Calculated properties

We ran r2SCAN with HSE06's shift on glassy As–Te–Se (26 at.% As, 40 at.% Te and 34 at.% Se) (remark: a learned potential made the glass; this method failed a lab check: Tauc gap, between like materials) and found that its calculated optical band gap Eg from the Tauc plot is 0.864 eV.
We ran r2SCAN with HSE06's shift on glassy hafnium germanium tellurium oxide (Ge/(Hf+Ge+Te) = 0.05, Te/(Hf+Ge+Te) = 0.05) (remark: a learned potential made the glass) and found that its calculated optical band gap Eg from the Tauc plot is 4.87 eV and its n(633 nm) is 2.085.
We ran r2SCAN with HSE06's shift on glassy Si₀.₆₂Ca₀.₃₈Ox (remark: a learned potential made the glass) and found that its calculated optical band gap Eg from the Tauc plot is 6.49 eV and its n(633 nm) is 1.597.
We ran r2SCAN with HSE06's shift on amorphous Si90Li10 oxide (remark: a learned potential made the glass) and found that its calculated optical band gap Eg from the Tauc plot is 7.78 eV and its n(633 nm) is 1.479.
When glassy GeZnOx (Ge:Zn = 89:11) is calculated with r2SCAN with HSE06's shift (remark: a learned potential made the glass), the calculated optical band gap Eg from the Tauc plot is 4.42 eV and the n(633 nm) is 1.675.
When amorphous Si53Na26Zr12Ti9 oxide is calculated with r2SCAN with HSE06's shift (remark: a learned potential made the glass), the calculated optical band gap Eg from the Tauc plot is 4.80 eV and the n(633 nm) is 1.635.
When glassy hafnium silicon oxide (Si/(Hf+Si) = 0.28) is calculated with r2SCAN with HSE06's shift (remark: a learned potential made the glass), the calculated optical band gap Eg from the Tauc plot is 5.71 eV and the n(633 nm) is 1.932.
When amorphous Si55B45 oxide is calculated with r2SCAN with HSE06's shift (remark: a learned potential made the glass), the calculated optical band gap Eg from the Tauc plot is 8.09 eV and the n(633 nm) is 1.476.
When glassy Ge–P–Te–Se (24 at.% Ge, 14 at.% P, 33 at.% Te and 29 at.% Se) is calculated with r2SCAN with HSE06's shift (remark: a learned potential made the glass; this method failed a lab check: Tauc gap, between like materials), the calculated optical band gap Eg from the Tauc plot is 0.990 eV.
When amorphous Si75Al10Ti9B6 oxide is calculated with r2SCAN with HSE06's shift (remark: a learned potential made the glass), the calculated optical band gap Eg from the Tauc plot is 4.85 eV and the n(633 nm) is 1.535.
When glassy AlZrOx (Al:Zr = 82:18) is calculated with r2SCAN with HSE06's shift (remark: a learned potential made the glass), the calculated optical band gap Eg from the Tauc plot is 5.51 eV and the n(633 nm) is 1.799.
When amorphous Si31As12Se57 is calculated with r2SCAN with HSE06's shift (remark: a learned potential made the glass; this method failed a lab check: Tauc gap, between like materials), the calculated optical band gap Eg from the Tauc plot is 2.20 eV.
When amorphous Zr52Hf39Si9 oxide is calculated with r2SCAN with HSE06's shift (remark: a learned potential made the glass), the calculated optical band gap Eg from the Tauc plot is 5.23 eV and the n(633 nm) is 2.110.
When glassy Al-Si-O-N (cation ratio Al:Si = 61:39, N/(N+O) = 0.16) is calculated with r2SCAN with HSE06's shift (remark: a learned potential made the glass), the calculated optical band gap Eg from the Tauc plot is 5.64 eV and the n(633 nm) is 1.686.
We ran r2SCAN with HSE06's shift on amorphous As50Se28Te17S5 (remark: a learned potential made the glass; this method failed a lab check: Tauc gap, between like materials) and found that its calculated optical band gap Eg from the Tauc plot is 1.06 eV.
We ran r2SCAN with HSE06's shift on glassy Hf₀.₃₆Sc₀.₃₆Ta₀.₂₈Ox (remark: a learned potential made the glass) and found that its calculated optical band gap Eg from the Tauc plot is 5.00 eV and its n(633 nm) is 2.110.
We ran r2SCAN with HSE06's shift on glassy Ta₀.₆₇Zr₀.₂₆Al₀.₀₇Ox (remark: a learned potential made the glass) and found that its calculated optical band gap Eg from the Tauc plot is 4.78 eV and its n(633 nm) is 2.114.
When glassy Ge–Sb–Se (23 at.% Ge, 18 at.% Sb and 59 at.% Se) is calculated with r2SCAN with HSE06's shift (remark: a learned potential made the glass; this method failed a lab check: Tauc gap, between like materials), the calculated optical band gap Eg from the Tauc plot is 1.25 eV.
We ran r2SCAN with HSE06's shift on amorphous Sb21Ge18Se61 (remark: a learned potential made the glass; this method failed a lab check: Tauc gap, between like materials) and found that its calculated optical band gap Eg from the Tauc plot is 1.56 eV.
When glassy Si-Zr-O-N (cation ratio Si:Zr = 94:6, N/(N+O) = 0.28) is calculated with r2SCAN with HSE06's shift (remark: a learned potential made the glass), the calculated optical band gap Eg from the Tauc plot is 4.82 eV and the n(633 nm) is 1.669.
When glassy Al₀.₅₃Ti₀.₄₇Ox is calculated with r2SCAN with HSE06's shift (remark: a learned potential made the glass), the calculated optical band gap Eg from the Tauc plot is 4.20 eV and the n(633 nm) is 2.041.
When glassy germanium silicon oxide (Si/(Ge+Si) = 0.3) is calculated with r2SCAN with HSE06's shift (remark: a learned potential made the glass), the calculated optical band gap Eg from the Tauc plot is 5.24 eV and the n(633 nm) is 1.596.
When glassy Al₀.₅₇Ta₀.₄₃Ox is calculated with r2SCAN with HSE06's shift (remark: a learned potential made the glass), the calculated optical band gap Eg from the Tauc plot is 4.90 eV and the n(633 nm) is 1.913.
When glassy Si₀.₅₁Al₀.₂₆Sr₀.₂₃Ox is calculated with r2SCAN with HSE06's shift (remark: a learned potential made the glass), the calculated optical band gap Eg from the Tauc plot is 6.26 eV and the n(633 nm) is 1.559.